DFT results

substitutional N at the O site in amorphous InGaZnO4, where the host O atom was bonded to Zn at 1.92, 1.95 and 2.22 Å and to In at 2.09 Å by r2SCAN (remark: a learned potential made the glass; not checked against measurements, and a related check on crystals missed; a single hole may be bound too weakly; one site in one model) => effective U of the defect 0.68 eV
interstitial C defect in the near-interface region of a SiO2/4H-SiC(1-100) stack, 0.1 Å into the amorphous SiO2 from interface 1, bonded to 1 C + 1 O + 1 Si at charge +2, bonded to 1 C + 3 Si at charge -2 by TASK (remark: one site in one model; includes a wider rearrangement of the stack; the same calculation in HSE06 missed its lab check) => effective correlation energy U_eff at charge state +1 0.61 eV, effective correlation energy U_eff at charge state 0 1.83 eV, effective correlation energy U_eff at charge state -1 0.52 eV